First-principles data

crystal  symmetry  system  theory  remark  result
wurtzite InSb  #186  uniaxial strain ε = +3.6% along [11-20]  PET-OMat-S (machine-learned potential)  -  E_strained − E_unstrained 6.864 meV per atom; uniaxial stress (tension positive) 1.672 GPa
monoclinic AsBi4IO4  #12  uniaxial strain ε = -1.5% along [001]  SevenNet-0 (machine-learned potential)  -  E_strained − E_unstrained 0.920 meV per atom; uniaxial stress (tension positive) -0.941 GPa
wurtzite CSi  -  under biaxial strain of -0.75% in the (0001) plane  DFT (r2SCAN)  -  E_strained − E_unstrained 2.676 meV per atom; average in-plane stress (tensile positive) -4.867 GPa
příbramite (CuSbSe2)  #62  under biaxial strain of -3% in the (010) plane  PW91  -  E_strained − E_unstrained 10.39 meV per atom; average in-plane stress (tensile positive) -2.243 GPa
cubic Ba2CaIrO6  #225  uniaxial strain ε = +2.4% along [001]  PET-OMat-S (machine-learned potential)  not the ground state  E_strained − E_unstrained 4.671 meV per atom; uniaxial stress (tension positive) 3.957 GPa
rhombohedral MgO2Zn  #160  under biaxial strain of -0.75% in the (10-10) plane  rigid-ion Morse (force field)  -  E_strained − E_unstrained 0.672 meV per atom; average in-plane stress (tensile positive) -1.198 GPa
monoclinic BaS2  #15  under biaxial strain of +3% in the (001) plane  DFT (PBEsol)  -  E_strained − E_unstrained 7.787 meV per atom; average in-plane stress (tensile positive) 1.465 GPa
monoclinic MoSe8V3  #12  under biaxial strain of -2.4% in the (001) plane  PET-OMat-S (machine-learned potential)  -  E_strained − E_unstrained 10.68 meV per atom; average in-plane stress (tensile positive) -3.696 GPa
orthorhombic N2OSi2  #36  under biaxial strain of +1.2% in the (010) plane  PET-OMAD-S (machine-learned potential)  -  E_strained − E_unstrained 3.408 meV per atom; average in-plane stress (tensile positive) 3.788 GPa
monoclinic Al2S3  #9  under biaxial strain of -4.5% in the (001) plane  MACE-MPA-0+D3(BJ) (machine-learned potential)  -  E_strained − E_unstrained 32.58 meV per atom; average in-plane stress (tensile positive) -6.007 GPa
GeSi5N8  Pm  -1% biaxial strain in the (001) plane  PET-OMat-S (machine-learned potential)  -  E_strained − E_unstrained 2.997 meV per atom; average in-plane stress (tensile positive) -4.415 GPa
tetragonal GeO4Si  #82  uniaxial [100] strain of -3%, laterally clamped  rigid-ion Morse (force field)  doubtful  E_strained − E_unstrained 8.026 meV per atom; uniaxial stress (tension positive) -3.498 GPa
cubic AsGa  -  under biaxial strain of +1.5% in the (001) plane  DFT (PBE)  -  E_strained − E_unstrained 3.462 meV per atom; average in-plane stress (tensile positive) 1.412 GPa
hexagonal K3Sb  -  +2% equibiaxial strain in (0001), other strain components zero  DFT (PBEsol)  -  E_strained − E_unstrained 3.446 meV per atom; average in-plane stress (tensile positive) 0.646 GPa
cubic Au2Pb  #227  +1.6% equibiaxial strain in (001), other strain components zero  EAM (force field)  -  E_strained − E_unstrained 7.197 meV per atom; average in-plane stress (tensile positive) 3.270 GPa
orthorhombic O6Si2Zr  #21  uniaxial strain ε = -2% along [010]  rigid-ion Morse (force field)  -  E_strained − E_unstrained 1.239 meV per atom; uniaxial stress (tension positive) -1.070 GPa
orthorhombic CoKO2  #67  under biaxial strain of +2% in the (110) plane  PET-OMat-S (machine-learned potential)  -  E_strained − E_unstrained 4.981 meV per atom; average in-plane stress (tensile positive) 2.536 GPa
rhombohedral CdO2Zn  #160  [11-20]–[0001] shear strain: +1.12%  DFT (PBE)  doubtful: it includes the strain energy of another functional's geometry  E_strained − E_unstrained 0.091 meV per atom
rhombohedral BrClK2O6  #160  uniaxial [1-100] strain of +3.6%, laterally clamped  PET-OMAD-S+D3(BJ) (machine-learned potential)  -  E_strained − E_unstrained 2.270 meV per atom; uniaxial stress (tension positive) 0.939 GPa
monoclinic AlSbZr6  #12  under biaxial strain of -1% in the (001) plane  SevenNet-l3i5 (machine-learned potential)  -  E_strained − E_unstrained 1.098 meV per atom; average in-plane stress (tensile positive) -0.791 GPa
S2V  -  nanosheet, under an in-plane biaxial strain of +0.8%  SevenNet-l3i5 (machine-learned potential)  -  E_strained − E_unstrained 1.034 meV per atom; average in-plane stress (tensile positive) 0.691 N/m
GeSi2  Cm  +2% uniaxial strain along [100]  GFN1-xTB (tight binding)  -  E_strained − E_unstrained 2.952 meV per atom; uniaxial stress (tension positive) 2.045 GPa
orthorhombic O4SiSn  #20  under biaxial strain of +1% in the (001) plane  DFT (PBEsol)  -  E_strained − E_unstrained -0.018 meV per atom; average in-plane stress (tensile positive) 0.202 GPa
β-cristobalite O2Si  #122  under biaxial strain of +1% in the (001) plane  DFT (PBE)  -  E_strained − E_unstrained 0.138 meV per atom; average in-plane stress (tensile positive) 0.419 GPa
MgO3Sn2  -  nanosheet, +2% uniaxial strain along the shortest lattice vector  DFT (LDA)  -  E_strained − E_unstrained 3.416 meV per atom; σ2D (uniaxial, tensile positive) 1.644 N/m
monoclinic Bi2Sb4Se2Te7  #12  uniaxial strain ε = +1.6% along [010]  PBE+D3(BJ)  -  E_strained − E_unstrained 1.231 meV per atom; uniaxial stress (tension positive) 0.835 GPa
VMoN2  P3m1  -1.5% biaxial strain in the (0001) plane, other dimensions held  MACE-MPA-0 (machine-learned potential)  -  E_strained − E_unstrained 10.98 meV per atom; average in-plane stress (tensile positive) -12.92 GPa
tetragonal GeO8SiZn4  #82  uniaxial [110] strain of +2%, laterally clamped  DFT (r2SCAN)  -  E_strained − E_unstrained 2.897 meV per atom; uniaxial stress (tension positive) 4.014 GPa
InAlNSb  P3m1  +2% uniaxial strain along [0001]  DFT (LDA)  doubtful  E_strained − E_unstrained 3.470 meV per atom
orthorhombic AlAs2Ga3P2  #38  uniaxial strain ε = -2.4% along [010]  PET-OMat-S+D3(BJ) (machine-learned potential)  -  E_strained − E_unstrained 4.599 meV per atom; uniaxial stress (tension positive) -2.942 GPa
hexagonal BN  #187  uniaxial strain ε = +1.5% along [11-20]  rev-vdW-DF2  -  E_strained − E_unstrained 5.024 meV per atom; uniaxial stress (tension positive) 12.25 GPa
A-type Gd2O3  -  uniaxial strain ε = -1% along [11-20]  MACE-MPA-0+D3(BJ) (machine-learned potential)  -  E_strained − E_unstrained 0.366 meV per atom; uniaxial stress (tension positive) -0.804 GPa